Computed values

r²SCAN run on Sc2MoAlGa2 (C2/m) finished: average distance between Al and its 6 nearest neighbours = 2.650 Å, average distance between Ga and its 6 nearest neighbours = 2.656 Å
r²SCAN run on Al2Si2O7 (C2/m) finished: average distance between Al and its 6 nearest neighbours = 1.948 Å
HSE06 run on monoclinic AlY2Cu3O6 (C2/m) finished: average distance between Al and its 6 nearest neighbours = 1.953 Å, average distance between Y and its 6 nearest neighbours = 2.266 Å
r2SCAN+D3(BJ) run on AlIn3O4Cl4 (Fmm2) finished: average distance between Al and its 6 nearest neighbours = 2.096 Å
r²SCAN run on monoclinic NbAlO4 (P2/c) finished: average distance between Al and its 6 nearest neighbours = 1.913 Å
r²SCAN run on monoclinic InAlCaO4 (P2_1/m) finished: average distance between Al and its 6 nearest neighbours = 1.948 Å, average distance between In and its 6 nearest neighbours = 2.154 Å
PBEsol run on monoclinic ZnAl3P2 (C2/m) finished: average distance between Al and its 6 nearest neighbours = 2.707 Å, average distance between Zn and its 6 nearest neighbours = 2.625 Å
r²SCAN run on monoclinic GaAlSb2O8 (P2) finished: average distance between Al and its 6 nearest neighbours = 1.920 Å, average distance between Ga and its 6 nearest neighbours = 1.972 Å
r²SCAN run on orthorhombic Sn5AlFe4Mn2 (Immm) finished: average distance between Al and its 6 nearest neighbours = 2.603 Å